r2SCAN+rVV10 gives F-43m BN(111)A with a P-3c1 Mg4Ta2O9(0001) overlayer, fit 2 a work of separation of 2.55 J m-2, a shortest film–substrate distance of 1.56 angstrom and an interface dipole Δ of -1.59 eV.